When a Bi dopant on a Ca site in a sheet of CaMgSbI (1-in-8 replacement) is calculated with sX-LDA (remark: doubtful), the work function φ is 4.58 eV.

When the (110) surface of Hf3Fe2In [P4/mmm] (d_slab = 12.9 Å) is calculated with HSE, the work function φ is 4.39 eV.